Simulation summary

| crystal | symmetry | system | functional | calculated bandgap [eV] |
|---|---|---|---|---|
| tetragonal Mg-Sc-Zr compound Mg2Sc2Zr (101) | I4/mmm, #139 | 9.5 Å thick film | DFT-PBEsol | 0.00 |